CoI2 adsorbed on Co(0001) by rev-vdW-DF2 (remark: this method missed its lab check on binding energies) → harmonic Gibbs free energy of adsorption at 10 Pa and 200 °C -2.88 eV, harmonic Gibbs free energy of adsorption at 10 Pa and 300 °C -2.61 eV, harmonic Gibbs free energy of adsorption at 10 Pa and 400 °C -2.34 eV
gas-phase reaction [AlH2(NH2)]2 → 2 AlH2(NH2) by CCSD(T)//PBE0-D3(BJ) (remark: not checked against measurements) → heat of dissociation at 298 K 235.9 kJ/mol
reaction NbH3Cp2(g) + 4 SiH4(g) → NbSi2(s) + 2 cyclo[CH(SiH3)CHCHCHCH](g) + 13/2 H2(g) by ωB97M-V with measured sublimation enthalpies and rev-vdW-DF2's formation energy of the solid (remark: this method missed its lab check) → reaction enthalpy at 298 K -1.24 eV
gas-phase dissociative electron attachment e⁻ + SnH2(py) → SnH(py)⁻ + H, py: pyridine by PBE0-D3(BJ)//ωB97X-D3(BJ) (remark: not checked against measurements; a ground state's spin is unsure) → Eth (thermochemical, 0 K) 1.81 eV
gas-phase protolysis RhCp(CO)2 + HI → RhI(CO)2 + CpH by PW6B95-D3(BJ)//ωB97X-D3(BJ) (remark: the same calculation in ωB97M-V missed its lab check on activation energies) → H(TS) − H(separated reactants) at 298 K on the singlet (S = 0) surface 83.3 kJ/mol
CHCCH on Ni/Si-terminated NiSi(111) in the presence of preadsorbed silicon (10.4 × 10¹⁴ atoms/cm²), lateral cell area: 1.16 nm² by rev-vdW-DF2 (remark: the surface itself rearranges) → shortest C-Si distance (adsorbate C, surface Si) 1.91 Å, r_max(C–H), adsorbate-internal bonds 1.11 Å, longest intra-adsorbate C-C bond length 1.50 Å
the gas-phase dissociative ionization e⁻ + GeCl2(py) → GeCl(py)⁺ + Cl + 2 e⁻, py: pyridine by r2SCAN-D4//ωB97X-D3(BJ) (remark: not checked against measurements) → Eth (thermochemical, 0 K) 9.97 eV
amorphous indium gallium zinc oxide with an atomic ratio of In:Ga:Zn = 1:3:2, In atom (bonded to 4 O; to 5 O without the defect; 3.36 Å from the defect) at an O vacancy (charge +2; the missing O was bonded to 1 In, 1 Ga and 1 Zn; nearest metals In at 2.4 Å, Zn at 2.4 Å, Ga at 3.2 Å, Ga at 3.3 Å and In at 3.4 Å) by r2SCAN (remark: not checked against measurements; a learned potential made the glass; includes a lasting rearrangement of the glass; without the cell's charged background, about 0.2 eV higher per unit of positive charge; with the core hole its sign may differ) → In 1s BE shift (initial state only) vs. mean In BE of the defect-free film 0.41 eV, In 1s binding energy shift in the initial-state approximation, relative to the same atom without the defect 0.12 eV
SrAu₂Al₂ (P4/nmm), r²SCAN geometry by HSE06 + Boltzmann transport with a constant mean free path (remark: the same calculation in r2SCAN missed its lab check; the mean Hall coefficient's sign depends on the scattering that is assumed; so anisotropic that a polycrystal's value can lie far from the mean) → normal Hall coefficient at 295 K (low field along a, negative for n-type conduction) -0.311 ×10⁻¹⁰ m³/C, ordinary weak-field Hall coefficient at 295 K with the field along the c axis (negative for electron-like carriers) 1.01 ×10⁻¹⁰ m³/C, direction-averaged ordinary low-field Hall coefficient RH at 295 K (negative for electrons) 0.129 ×10⁻¹⁰ m³/C
Si₃N₄/Al₀.₂₅Ga₀.₇₅N structure with polar interfaces, N atom (bonded to 3 Si at 1.69 to 1.83 Å; 2.6 Å from the defect's centre; 5.1 Å into the amorphous Si3N4 from the interface at the metal face (0001) of Al0.25Ga0.75N) at an N dangling bond (backed by two Si) (charge 0; spin moment 1 μB; 3.3 Å into the amorphous Si3N4 from the interface at the metal face (0001) of Al0.25Ga0.75N) in a stack by r2SCAN ΔSCF on HSE06 geometries (remark: atoms' shifts narrowly missed their lab check; one small model of the interface; the mean of any spin-split line) → N 1s BE shift vs. the same atom without the defect -0.06 eV
aqueous cleavage of the Si-Si bond of SiF-Si across the dimer of a nine-atom cage cut from Si(100) and capped with H (a cluster model of silicon) by HF, microsolvated by 3 extra waters, 1 mol/L etchant, associative route by PBE0-D3(BJ)/SMD//B3LYP-D4 (remark: this method missed its lab check; in ωB97M-V/SMD it lies below a neighboring minimum, so is no barrier from that side) → free energy of the H-transfer transition state TS3 relative to the isolated reactants at 25 °C 58.9 kJ/mol
amorphous indium-zinc oxide (2:1 In:Zn), O atom (bonded to 3 In and 1 Zn; 2.90 Å from the defect) at interstitial H (charge -1; as H on metal; nearest metals In at 1.9 Å, In at 1.9 Å, In at 3.0 Å, In at 3.1 Å and In at 3.4 Å) by LAK on r2SCAN geometries (remark: such values missed their lab check; a learned potential made the glass; the structure isn't a minimum in HSE06; usually not the lowest form at this charge) → ¹⁷O quadrupole coupling constant (C_Q) -0.95 MHz
AlMe3 adsorbed on amorphous SiO2 with 4.1 Si-CH3 per nm², undissociated, 0.69 molecules/nm² by ωB97M-V//r2SCAN+rVV10 (remark: not checked against measurements; one small patch, and a learned potential made the glass; counts from the monomer, though the vapour can be largely dimers; at best metastable, as a reacted form is lower in r2SCAN+rVV10) → ΔE_ads (negative means binding) -0.85 eV
AlSb (F-43m), coherent twin interface on the (111) plane, rotational twin, 3% compressive strain normal to the plane, including the work against the corresponding constant stress by r2SCAN → excess volume per unit fault area, ΔV/A 0.022 Å, −eΔφ across the fault, going toward the cation face (φ = electrostatic potential) 0.006 eV
amorphous indium gallium zinc oxide with an atomic ratio of In:Ga:Zn = 5:1:6, O atom (neighbours Zn at 2.02 Å (which has 4 O), In at 2.08 Å (5 O), In at 2.33 Å (4 O), In at 2.36 Å (6 O); 4.62 Å from the defect) at an O vacancy holding one H (charge 0; as H on metal; the missing O was bonded to 3 In and 1 Zn; nearest metals Zn at 1.9 Å, In at 2.5 Å, Zn at 2.6 Å, In at 2.6 Å and In at 2.8 Å) by r2SCAN (remark: not checked against measurements; a learned potential made the glass; the structure isn't a minimum in HSE06; it may ionize in a larger cell; this form is never the stable one in HSE06) → isotropic component of the ¹⁷O hyperfine tensor -78.0 MHz, ¹⁷O hyperfine coupling Axx (smallest-magnitude principal value) -71.0 MHz, intermediate-magnitude principal value of the ¹⁷O hyperfine tensor -71.0 MHz, largest-magnitude ¹⁷O A-tensor principal component -91.0 MHz
gaseous ScCl2Br⁺, doublet, cation of: bromodichloroscandium by ωB97X-D3(BJ) → Hirshfeld charge of the scandium atom 0.89 e, min. signed Hirshfeld charge on one Cl atom -0.09 e, maximum Hirshfeld partial charge among the Cl atoms 0.00 e, Hirshfeld charge of the bromine atom 0.20 e, integrated spin density on the Sc atom (Hirshfeld partitioning) 0.00, lowest integrated spin density on a single Cl atom (Hirshfeld partitioning) 0.00